{"formula": "orthorhombic Ca2Pd5Zn4", "sg": "Fmmm", "xc": "r²SCAN", "colour parameter L*": 82, "colour parameter a*": -2, "b* value": 5, "chroma (C*ab)": 5}
{"formula": "Mg3In11", "sg": "Immm", "xc": "r²SCAN", "colour parameter L*": 94, "colour parameter a*": 0.00, "b* value": 0.00, "chroma (C*ab)": 0.00}
{"formula": "hexagonal CaNi3B2", "sg": "P6/mmm", "xc": "r²SCAN", "colour parameter L*": 82, "colour parameter a*": -1, "b* value": 7, "chroma (C*ab)": 7}
{"formula": "tetragonal CmIn", "sg": "P4/mmm", "xc": "r²SCAN", "colour parameter L*": 79, "colour parameter a*": 0.00, "b* value": 3, "chroma (C*ab)": 3}
{"formula": "hexagonal TlBi2", "sg": "P6/mmm", "xc": "r2SCAN+rVV10", "colour parameter L*": 86, "colour parameter a*": 5, "b* value": 5, "chroma (C*ab)": 7}
{"formula": "Zr4AlSnN2", "sg": "P-6m2", "xc": "r²SCAN", "colour parameter L*": 78, "colour parameter a*": -2, "b* value": -2, "chroma (C*ab)": 3}
{"formula": "orthorhombic Ca3Pt2Sn7", "sg": "Cmmm", "xc": "r²SCAN", "colour parameter L*": 79, "colour parameter a*": 2, "b* value": 4, "chroma (C*ab)": 4}
{"formula": "tetragonal Li4CoH6", "sg": "P4/mnc", "xc": "r²SCAN", "colour parameter L*": 35, "colour parameter a*": 44, "b* value": 7, "chroma (C*ab)": 44}
{"formula": "LaRh3PtB", "sg": "P6/mmm", "xc": "r²SCAN", "colour parameter L*": 80, "colour parameter a*": -1, "b* value": 2, "chroma (C*ab)": 2}
{"formula": "tetragonal CoAgZn6", "sg": "P4/mmm", "xc": "r²SCAN", "colour parameter L*": 85, "colour parameter a*": -1, "b* value": 1, "chroma (C*ab)": 1}
{"formula": "tetragonal SrIrPdGa2", "sg": "P4/nmm", "xc": "r²SCAN", "colour parameter L*": 84, "colour parameter a*": -3, "b* value": 9, "chroma (C*ab)": 9}
{"formula": "monoclinic AgAu4Sn", "sg": "C2/m", "xc": "r²SCAN", "colour parameter L*": 90, "colour parameter a*": -1, "b* value": 8, "chroma (C*ab)": 8}
{"formula": "trigonal CoAuSb2", "sg": "P-3m1", "xc": "r²SCAN", "colour parameter L*": 78, "colour parameter a*": 3, "b* value": 2, "chroma (C*ab)": 4}
{"formula": "trigonal NiAuIn2", "sg": "P-3m1", "xc": "r²SCAN", "colour parameter L*": 82, "colour parameter a*": 1, "b* value": -1, "chroma (C*ab)": 1}
{"formula": "monoclinic ZrAu6In", "sg": "C2/m", "xc": "r²SCAN", "colour parameter L*": 83, "colour parameter a*": 2, "b* value": 3, "chroma (C*ab)": 3}
{"formula": "rhombohedral Ba3Au2", "sg": "R-3m", "xc": "r2SCAN+rVV10", "colour parameter L*": 86, "colour parameter a*": -2, "b* value": -1, "chroma (C*ab)": 3}